First-principles data

CaCo3SiGe3O12 (R-3)
functional: LDA+U
magnetic moment: 0.45 μB per atom